Simulation summary

r²SCAN with spin–orbit coupling run on ordered GaAl₂O₅ (space group Pnnm, #58), holes in the valence band (remark: The holes are so heavy that they may hop rather than move in bands, which the calculation assumes) finished: (S²σ/τ)_max at T = 300 K = 7.8 ×10¹⁰ W/(m K² s), (S²σ/τ)_max at T = 600 K = 9.8 ×10¹⁰ W/(m K² s), (S²σ/τ)_max at T = 900 K = 10 ×10¹⁰ W/(m K² s)
r²SCAN with spin–orbit coupling run on CdP2 (space group Pna21), holes finished: (S²σ/τ)_max at T = 300 K = 19 ×10¹⁰ W/(m K² s), (S²σ/τ)_max at T = 600 K = 49 ×10¹⁰ W/(m K² s), (S²σ/τ)_max at T = 900 K = 67 ×10¹⁰ W/(m K² s)
r²SCAN with spin–orbit coupling run on NH4BAsO4F (space group Cc), holes (remark: The holes are so heavy that they may hop rather than move in bands, which the calculation assumes) finished: (S²σ/τ)_max at T = 300 K = 4.9 ×10¹⁰ W/(m K² s), (S²σ/τ)_max at T = 600 K = 4.4 ×10¹⁰ W/(m K² s), (S²σ/τ)_max at T = 900 K = 4.5 ×10¹⁰ W/(m K² s)
HSE06 with spin–orbit coupling run on silver magnesium indium selenide AgMgInSe₃ (space group Cm, #8), holes in the valence band finished: (S²σ/τ)_max at T = 300 K = 13 ×10¹⁰ W/(m K² s), (S²σ/τ)_max at T = 600 K = 25 ×10¹⁰ W/(m K² s), (S²σ/τ)_max at T = 900 K = 34 ×10¹⁰ W/(m K² s)
HSE06 with spin–orbit coupling run on PtSiSb (space group Pbca), holes finished: maximum power factor per unit relaxation time (PF/τ) for Seebeck magnitudes ≥ 100 μV/K at 300 K = 21 ×10¹⁰ W/(m K² s)
HSE06 with spin–orbit coupling run on alpha-BaZrP₂O₈, holes in the valence band finished: (S²σ/τ)_max at T = 300 K = 15 ×10¹⁰ W/(m K² s), (S²σ/τ)_max at T = 600 K = 25 ×10¹⁰ W/(m K² s), (S²σ/τ)_max at T = 900 K = 29 ×10¹⁰ W/(m K² s)
HSE06 with spin–orbit coupling run on Y₃Ba₂Si₂O₈F₅ (space group Pba2, #32), holes in the valence band (remark: The holes are so heavy that they may hop rather than move in bands, which the calculation assumes) finished: (S²σ/τ)_max at T = 300 K = 7.5 ×10¹⁰ W/(m K² s), (S²σ/τ)_max at T = 600 K = 7.5 ×10¹⁰ W/(m K² s), (S²σ/τ)_max at T = 900 K = 7.8 ×10¹⁰ W/(m K² s)
r²SCAN with spin–orbit coupling run on ZnSb₂O₄ (space group P4₂/mbc, #135), n-type carriers finished: (S²σ/τ)_max at T = 300 K = 12 ×10¹⁰ W/(m K² s), (S²σ/τ)_max at T = 600 K = 23 ×10¹⁰ W/(m K² s), (S²σ/τ)_max at T = 900 K = 32 ×10¹⁰ W/(m K² s)